Compound & Symmetry & Theory & Mean atomic volume [Å3/atom] \\
\hline
Ga$_2$Ir$_2$Ca & P4/nmm, no. 129 & r2SCAN & 18.1 \\